Simulation summary

| Compound | Case | Method | Remark | Result |
|---|---|---|---|---|
| polar orthorhombic (Pca2_1) ZrO2, La on 3.12% of cation sites, Gd on 3.12% of cation sites, compensating O vacancies on 1.56% of O sites | 0 GPa, Zr30LaGdO63 quasirandom supercell, single configuration | PBEsol | - | mean static permittivity (at fixed strain) 26.9; static permittivity along the long axis a (at fixed strain) 23.2; static permittivity along b (at fixed strain) 28.5; static permittivity along the polar axis c (at fixed strain) 29.1 |
| dication [Cu(H2O)6]²⁺ in water | geometry: octahedral, multiplicity: 2 | ωB97M-V/SMD//B3LYP-D4 with 12 explicit outer waters | - | mean total intrinsic atomic orbital charge on the outer waters 0.60 e |
| asymmetric 46.4° grain boundary (12 -11 5)/(16 -3 -5) (Σ29) in fcc Al | - | PBEsol + Landauer transport | the same calculation in r2SCAN missed its lab check; a lower structure may exist | specific resistance 0.290 fΩ m²; mean electron reflection probability (incident from the (12 -11 5) grain) 29.0 %; mean electron reflection probability (incident from the (16 -3 -5) grain) 31.6 %; Landauer conductance per area 1.044 ×10¹⁵ S/m² |
| amorphous SiO2 with 4.1 OH per nm² | reaction [C2H3O2]* + MoCl5 → Cl* + [C2H3O2]MoCl4 at a full inhibitor layer of acetic acid (bound by AcOH + OH* → C2H3O2* + H2O; 3.4 per nm²), less one molecule per cell,, 1.45 nm² cell, gas at 10 Pa | transition-state theory on HSE06-D3(BJ)//r2SCAN+rVV10 | not checked against measurements; an unconfirmed saddle; one patch of a glass that a learned potential made; the slab has a lower form; with estimated vibrations | log10 of the net rate per site in s⁻¹, ignoring competing reactions (250 °C) -7.7; log10 of the net rate per site in s⁻¹, ignoring competing reactions (400 °C) -6.1; log10 of the net rate per site in s⁻¹, ignoring competing reactions (550 °C) -5.1 |
| gaseous W(CO)4(CNMe) | name: tetracarbonyl(methyl isocyanide)tungsten | binary-encounter-Bethe (BEB) theory on Hartree-Fock orbitals with an ωB97M-V threshold | not checked against measurements; its ionization threshold is unsure; Hartree-Fock's electronic state may differ from DFT's | total electron-impact ionization cross section at 8 eV 0.381 Å²; total electron-impact ionization cross section at 10 eV 1.78 Å²; total electron-impact ionization cross section at 12 eV 3.02 Å²; total electron-impact ionization cross section at 15 eV 4.58 Å²; total electron-impact ionization cross section at 20 eV 8.14 Å²; total electron-impact ionization cross section at 30 eV 14.8 Å² |
| gas-phase dissociation Si(O)MeCl⁺ → SiMeCl⁺ + O | - | ωB97M-V//ωB97X-D3(BJ) | not checked against measurements | dissociation energy at 0 K 4.57 eV |
| one Hf atom on free-standing monolayer 1T-PtSe2 with two Se vacancies, one in each face and as close as they can be | - | HSE06+rVV10 on r2SCAN+rVV10 geometries | not checked against measurements; a lower state that displaces an atom of the sheet isn't counted | barrier to pass through the sheet from its deepest site 1.14 eV |
| gaseous methoxo(methyl)bis(methylcyclopentadienyl)hafnium (Hf(MeCp)2Me(OMe)) | C atom (bonded to 3 H and C; one of 2 alike), isolated gas-phase molecule | r2SCAN+rVV10 | - | bond length C-H 1.09 Å; bond length C-C 1.49 Å |
| MoCl5 adsorbed on bare Si(100), with buckled dimers (p(2×2)) | coverage 0.85 per nm², intact | r2SCAN+rVV10 | at best metastable, as a reacted form is lower in r2SCAN+rVV10 | deformation energy of the surface 1.12 eV; deformation energy of the adsorbate 2.19 eV; interaction energy of the deformed adsorbate and surface -7.87 eV; nonlocal dispersion term of the adsorption energy -0.53 eV; zero-point energy change on adsorption 0.02 eV; highest harmonic wavenumber of the adsorbate 395 cm-1 |
| gas-phase NH2⁺ formation via e⁻ + SnF(NH2)2 → SnF(NH2) + NH2⁺ + 2e⁻ | - | r2SCAN-D4//ωB97X-D3(BJ) | not checked against measurements | thermochemical threshold energy at 0 K 12.27 eV |
| layered hexagonal (held flat) AlN with In on 33.3% of the cation sites | clamped to the wurtzite phase's (0001) plane at 0% biaxial strain, one quasi-random Al32In16N48 cell | r2SCAN+rVV10 | - | mean Bader charge of Al 2.51 e; mean Bader charge of In 1.61 e; mean Bader charge of N -2.21 e |
| Mg at an Cu site in a-Cu50Ta50 | averaged over sites | RPBE on r2SCAN geometries | the same calculation in r2SCAN missed its lab check; a learned potential made the glass; only 1 site gave a value; sites were chosen for an easy hop of the host's atom | activation energy of the vacancy hop relative to Cu's own (barrier difference less binding) -0.34 eV |